compound; space group; case; functional; remark; result
4H-SiC(0001), with one H on each top Si atom, after adsorbing 6.1 O per nm²; -; removal of one surface atom as CO2(g), 0.98 nm² cell; RPBE//r2SCAN+rVV10; "not checked against measurements; a rebuilt layer, which a real surface needn't reach; an upper bound; on the hexagonally stacked one of this polytype's two terraces; this coverage is unstable against its neighbours, or a lower structure was missed"; minimum removal energy over the sites sampled, any ligands coming from the surface 5.65 eV
wurtzite GaN; P6_3mc; pair made of Mn on the Ga site and a missing Ga atom (Mn(Ga)–V(Ga)), net spin 1 μB at charge +2 and 2 μB at charge +1; DD-r2SCAN; "the spin is unsure; may be a broken-symmetry spin state; such values missed their lab check"; "Franck–Condon shift dFC in charge state +2, from the geometry of charge state +1 0.68 eV; Huang–Rhys factor in charge state +2, starting from the geometry of charge state +1 17; effective vibrational energy ħΩ of the charge +2 state along the +2/+1 configuration coordinate 34 meV; Franck–Condon shift dFC in charge state +1, from the geometry of charge state +2 0.65 eV; Huang–Rhys factor in charge state +1, starting from the geometry of charge state +2 17; effective vibrational energy ħΩ of the charge +1 state along the +2/+1 configuration coordinate 34 meV"
interstitial O in amorphous In-Ga-Zn oxide (In:Ga:Zn = 1:2:1); -; at a site where it rests at charge 0 as a peroxide ion, with O bonded to Zn at 2.08 Å, Ga at 2.17 Å, In at 2.22 Å, and O bonded to Ga at 2.12 Å, In at 2.18 Å, Fermi level at the conduction band minimum, against ½O2; DD-PBE0; "a learned potential made the glass; not checked against measurements, and a related check on crystals missed; a single hole may be bound too weakly; one site in one model; a lower form of another sort isn't counted"; ΔEf (charge -1) 0.05 eV
a-HfOF2; -; reaction Hf* + 4 F* + SiBr4(g) → Hf vacancy + HfF3Br(g) + SiFBr3(g) at a top Hf atom (originally bonded to 6 F), 1.39 nm² cell; rev-vdW-DF2//r2SCAN+rVV10; "r2SCAN+rVV10 missed its lab check on which materials etch; one site of one small amorphous model"; total reaction energy per atom removed 1.99 eV
the gas-phase dissociative electron attachment e⁻ + SiH2(NSi2H6) → SiH(NSi2H6)⁻ + H; -; -; CCSD(T)//ωB97X-D3(BJ); not checked against measurements; reaction threshold energy from thermochemistry at 0 K 1.50 eV
Hf0.5Zr0.5O2 in the polar orthorhombic Pca2_1 phase; -; (111) film at +3% biaxial strain, one quasi-random Hf16Zr16O64 cell; HSE06 on r2SCAN+rVV10 geometries; not checked against measurements; theoretical bandgap 5.65 eV
the aqueous cleavage of the Si-O bond of Si(OSiH3)2(SiH3)-OSiH3 (a cluster model of silicon's native oxide) by OH⁻; -; 3 further explicit waters, etchant at 1 mol/L, associative path; r2SCAN-D4/SMD//B3LYP-D4; "this method missed its lab check; the change with temperature is unreliable"; log10 k (Eyring, per bond, k in s⁻¹, 80 °C, 1 M etchant) 5.2
freestanding (001)-oriented Hf0.5Zr0.5O2 thin film 6 cation layers thick, cut from the ferroelectric orthorhombic Pca2_1 phase; -; polar axis c, Hf and Zr in alternate planes, 1×2 cell, with 2 × (OH⁻ added on the positive face and H⁺ added on the negative face) per 53 Å² cell; r2SCAN+rVV10; "not checked against measurements; sensitive to the arrangement of H; the k-mesh can miss a band edge"; "IP of the P+ surface 6.86 eV; ionisation energy at the polarisation's negative face 5.89 eV; E_vac − E_CBM at the positive polar face 2.65 eV; depth of the conduction band minimum below the vacuum level of the negative polar face 1.69 eV; theoretical bandgap (counting any surface states) 4.21 eV"
2H-WS2; P63/mmc; Mo on W's site, 2H polytype, at the measured lattice, charge 0, atom: W with 6 S at 2.40 Å, 3.2 Å from the defect; PBEsol ΔSCF on r2SCAN geometries; such values missed their lab check, which had only other elements; W 4f core-level shift relative to the perfect crystal 0.01 eV
α-cristobalite SiO2(101) (initially 4.9 F/nm²) after 2.5 (O → 2 F) exchanges per nm²; -; reaction O(surface) + 2 HF(g) → 2 F(surface) + H2O(g), 1.63 nm² cell; r2SCAN+rVV10; not checked against measurements; "integral reaction energy at this coverage, averaged from zero coverage -0.90 eV; mean energy change of the reaction on going from 1.8 nm⁻² to this coverage -1.25 eV"
Al4Ca; I4/mmm; missing Al atom (V(Al)), site of multiplicity 4 and symmetry 4mm; r2SCAN + dilute-defect thermodynamics; this method missed its lab check on diffusion in compounds; "effective defect formation energy E_f,eff from the local Arrhenius slope of concentration at 300 °C, stoichiometric compound 0.67 eV; E_f^eff (300 °C, 0.2 at.% excess Al) 0.86 eV; E_f^eff (300 °C, 0.2 at.% excess Ca) 0.10 eV"
O-terminated TiN(111) with 1 ML O on the sites of the next N layer and H on 1/3 of the O atoms; -; reaction O-H* + MoO2Cl2 → O-MoOCl2(OH)*, 0.93 nm² cell; rev-vdW-DF2//r2SCAN+rVV10; not checked against measurements; energy of the adsorbed products relative to the separated reactants -1.03 eV
adsorbed CH3CCH on Si-terminated Mo3Si(110); -; -; rev-vdW-DF2; this method missed its lab check; "E_ads (negative if bound) -2.22 eV; energy of formation from CH4(g) and H2(g) 2.62 eV"
tetragonal P42/nmc ZrO2 co-doped with Al on 12.5% of cation sites and F on 6.25% of anion sites; -; stress-free, one quasi-random Zr28Al4O60F4 cell; r2SCAN+rVV10; "this method missed its lab check; the tetragonal cell is distorted, and is tetragonal only on average"; "average low-frequency dielectric constant at constant strain 35.7; smallest eigenvalue of the static εr tensor at zero strain change 18.4; intermediate principal value of the clamped static dielectric tensor 40.8; largest principal static dielectric constant at fixed strain 47.8"
a free-standing (010) film of 6 cation layers cut from monoclinic (P21/c) ZrO2; -; 1×2 cell, bare; r2SCAN+rVV10; not checked against measurements; "magnitude of the in-plane cation off-centering relative to the anions at the slab center 0.046 Å; size of the out-of-plane polar shift between the cation and anion sublattices in the middle of the film 0.000 Å"
amorphous indium gallium zinc oxide with an atomic ratio of In:Ga:Zn = 4:2:3; -; "Zn atom (neighbours O at 1.90, 1.98 and 2.03 Å; H at 1.82 Å; nearest metal Zn at 3.02 Å; 1.82 Å from the defect) at an O vacancy holding one H (charge +1; as H on metal; the missing O was bonded to 2 In and 2 Zn; nearest metals Zn at 1.8 Å, Zn at 1.9 Å, In at 2.0 Å, In at 2.6 Å and In at 3.7 Å)"; r2SCAN; "such values missed their lab check; a learned potential made the glass"; "C_Q(⁶⁷Zn) 24.1 MHz; EFG tensor asymmetry 0.53"